r2SCAN with HSE06 band edges run on monoclinic ordered Ga0.125Al0.875N in Cm, Mg-for-Al substitution, ordered alloy, 2a site coordinated by 4 N at an average distance of 1.90 Å, under the growth conditions most favorable for this defect, Δμ_Mg = -0.85 eV and Δμ_Al = -2.23 eV relative to the elemental phases (remark: not checked against measurements) finished: defect formation energy at the valence band maximum (q = -1) = 3.13 eV, formation energy with the Fermi level at midgap = 0.52 eV
HSE06 hybrid DFT run on β-silicon nitride, Mg-for-Si substitution, chemical potentials referenced to the elemental phases (remark: not converged with the cell's size; not checked against measurements) finished: defect formation energy at the valence band maximum (q = 0) = 5.59 eV
r2SCAN+rVV10 with HSE06 band edges run on 2H-tungsten diselenide, B-for-Se substitution, under the most favourable growth conditions for the dopant, Δμ_B = -0.12 eV and Δμ_Se = -0.49 eV relative to the elemental phases (remark: not checked against measurements) finished: defect formation energy at the valence band maximum (q = 0) = 3.16 eV, defect formation energy at the valence band maximum (q = -1) = 3.46 eV, formation energy with the Fermi level at midgap = 2.71 eV
r2SCAN with HSE06 band edges run on rutile germanium dioxide, Pb-for-Ge substitution, under the most favourable growth conditions for the dopant, Δμ_Pb = -1.68 eV and Δμ_Ge = -3.25 eV relative to the elemental phases (remark: not checked against measurements) finished: defect formation energy at the valence band maximum (q = 0) = 2.50 eV, formation energy with the Fermi level at midgap = 2.50 eV
HSE06 hybrid DFT run on t-zirconia, Pt-for-Zr substitution, chemical potentials referenced to the elemental phases (remark: an unsure finite-size correction; a hybrid suits this metal reservoir poorly; not checked against measurements) finished: defect formation energy at the valence band maximum (q = +6) = 4.19 eV
r2SCAN with HSE06 band edges run on tetragonal ordered Ge0.25Si0.75 in P-4m2, La-for-Ge substitution, ordered alloy, at the chemical-potential limit that minimizes the defect formation energy, μ_La = -2.26 eV and μ_Ge = 0 eV referenced to the elements (remark: not converged with the cell's size; not checked against measurements) finished: defect formation energy at the valence band maximum (q = +1) = 4.23 eV, defect formation energy at the valence band maximum (q = 0) = 4.71 eV, defect formation energy at the valence band maximum (q = -1) = 5.20 eV, formation energy with the Fermi level at midgap = 4.69 eV
r2SCAN with HSE06 band edges run on cuprite (cuprous oxide), C-for-Cu substitution, μ_C = 0 eV and μ_Cu = 0 eV, referenced to the elements (remark: not checked against measurements) finished: defect formation energy at the valence band maximum (q = +1) = 2.67 eV
HSE06 hybrid DFT run on monoclinic yttrium aluminum nitride YAl3N4 in Cm, W-for-Al substitution, atomically ordered alloy, substitution at the 2a Wyckoff site, 4 neighbouring N atoms, average site–N distance 1.96 Å, atoms exchanged with the pure elements (remark: not converged with the cell's size; a hybrid suits this metal reservoir poorly; not checked against measurements) finished: defect formation energy at the valence band maximum (q = 0) = 4.70 eV
r2SCAN with HSE06 band edges run on cubic diamond (carbon), substitutional Mg impurity, under the most favourable growth conditions for the dopant, Δμ_Mg = -0.03 eV and Δμ_C = 0.12 eV relative to the elemental phases (remark: not converged with the cell's size; an unsure finite-size correction; not checked against measurements) finished: defect formation energy at the valence band maximum (q = -2) = 16.82 eV
r2SCAN with HSE06 band edges run on zinc-blende GaAs in F-43m, interstitial O, in the growth that favours it most, with chemical potentials relative to the elements of -2.88 eV for O (remark: a lower state may be missing; not checked against measurements) finished: defect formation energy at the valence band maximum (q = 0) = 2.09 eV, defect formation energy at the valence band maximum (q = -2) = 4.35 eV, formation energy with the Fermi level at midgap = 2.09 eV
r2SCAN with HSE06 band edges run on α-alumina, Ag interstitial defect, growth conditions chosen to minimise the dopant's formation energy, Ag chemical potential 0 eV referenced to the element (remark: a lower state may be missing; the defect may not keep this charge in a larger cell; an unsure finite-size correction; not checked against measurements) finished: defect formation energy at the valence band maximum (q = +5) = 0.39 eV
r2SCAN with HSE06 band edges run on 4H-silicon carbide in P6_3mc, Al-for-C substitution, at the 2b Wyckoff position, CN = 4 (Si), d_avg = 1.88 Å, growth conditions most favourable for incorporation, Δμ(Al) = 0 eV, Δμ(C) = -0.59 eV, zero = pure element (remark: a lower state may be missing; an unsure finite-size correction; not checked against measurements) finished: defect formation energy at the valence band maximum (q = +5) = 3.74 eV, defect formation energy at the valence band maximum (q = +3) = 4.28 eV
HSE06 hybrid DFT run on tetragonal zinc orthostannate in P4_122, Bi-for-Zn substitution, substitutional on Wyckoff site 4c, surrounded by 4 oxygen atoms at a mean 1.99 Å, atoms taken from and returned to the pure elements (remark: not converged with the cell's size; not checked against measurements) finished: defect formation energy at the valence band maximum (q = +3) = -1.24 eV
r2SCAN with HSE06 band edges run on wurtzite GaN in P63mc, vanadium (V, which isn't a vacancy) on Ga's site, in the growth that favours it most, with chemical potentials relative to the elements of -1.41 eV for V and 0 eV for Ga (remark: not checked against measurements) finished: defect formation energy at the valence band maximum (q = +2) = -2.00 eV, defect formation energy at the valence band maximum (q = +1) = -0.62 eV, defect formation energy at the valence band maximum (q = 0) = 1.37 eV, formation energy with the Fermi level at midgap = 0.99 eV
r2SCAN with HSE06 band edges run on rutile titanium dioxide in P4_2/mnm, Hf-for-Ti substitution, under the most favourable growth conditions for the dopant, Δμ_Hf = -4 eV and Δμ_Ti = -2.55 eV relative to the elemental phases (remark: not checked against measurements) finished: defect formation energy at the valence band maximum (q = +2) = 0.69 eV, defect formation energy at the valence band maximum (q = 0) = 0.44 eV, formation energy with the Fermi level at midgap = 0.44 eV
r2SCAN with HSE06 band edges run on diamond cubic silicon in Fd-3m, substitutional I impurity, under the most favourable growth conditions for the dopant, Δμ_I = -1.06 eV and Δμ_Si = 0 eV relative to the elemental phases (remark: not converged with the cell's size; not checked against measurements) finished: defect formation energy at the valence band maximum (q = +2) = 3.78 eV, defect formation energy at the valence band maximum (q = +1) = 4.18 eV, defect formation energy at the valence band maximum (q = 0) = 5.17 eV, formation energy with the Fermi level at midgap = 4.75 eV